At the PET-OMAD-S (machine-learned potential) level, InAlP2 (P-4m2) ((001) plane strained biaxially by +1%) shows an E_strained − E_unstrained of 1.391 meV atom⁻¹ and a mean in-plane stress (negative in compression) of 0.969 GPa.

According to DFT-PBE, BaSrNb2O6 (P4/mmm) ((001) plane strained biaxially by -1.5%) (remark: doubtful: it includes the strain energy of another functional's geometry) has an E_strained − E_unstrained of 21.93 meV atom⁻¹.

According to MACE-MPA-0+D3(BJ) (machine-learned potential), BaSnHf2O6 (Amm2) ([100] axis strained uniaxially by +1%) has an E_strained − E_unstrained of 1.129 meV atom⁻¹ and a uniaxial normal stress (compression negative) of 2.472 GPa.

At the MACE-MPA-0+D3(BJ) (machine-learned potential) level, Mg4AlNbO8 (I-4) (strained +2.25% in shear between [001] and [100]) shows an E_strained − E_unstrained of 0.936 meV atom⁻¹ and a shear stress σ_s of 1.044 GPa.

At the GFN1-xTB (tight binding) level, zinc-blende AlP (F-43m) ([001] axis strained uniaxially by +1.5%) shows an E_strained − E_unstrained of 1.033 meV atom⁻¹ and a uniaxial normal stress (compression negative) of 1.036 GPa.

At the DFT-PBEsol level, zinc-blende SiC ((001) plane strained biaxially by +4.5%) shows an E_strained − E_unstrained of 51.11 meV atom⁻¹ and a mean in-plane stress (negative in compression) of 16.66 GPa.

According to CHGNet 0.3.0+D3(BJ) (machine-learned potential), BiSbTe3 (R3m) ((0001) plane strained biaxially by -1.5%) has an E_strained − E_unstrained of 0.777 meV atom⁻¹ and a mean in-plane stress (negative in compression) of -0.243 GPa.

According to Stillinger-Weber (force field), a nanosheet of WS2 (+0.8% in-plane uniaxial strain perpendicular to the shortest lattice vector) has an E_strained − E_unstrained of 0.696 meV atom⁻¹ and a uniaxial membrane stress (negative in compression) of 0.981 N/m.

According to CHGNet 0.3.0 (machine-learned potential), high tridymite (SiO2) (strained +0.75% in shear between [0001] and [1-100]) has an E_strained − E_unstrained of 0.117 meV atom⁻¹ and a shear stress σ_s of 0.290 GPa.

According to AM05, Ag3Sb (P-6m2) ((0001) plane strained biaxially by +1%) has an E_strained − E_unstrained of 1.307 meV atom⁻¹ and a mean in-plane stress (negative in compression) of 1.116 GPa.

At the revTPSS level, cubic BaTiO3 (Pm-3m) (+2.25% shear strain between [110] and [001]) shows an E_strained − E_unstrained of 2.585 meV atom⁻¹ and a shear stress σ_s of 2.827 GPa.

At the RPBE level, InGa2As3 (I-4m2) ((001) plane strained biaxially by -0.8%) shows an E_strained − E_unstrained of 1.083 meV atom⁻¹ and a mean in-plane stress (negative in compression) of -0.731 GPa.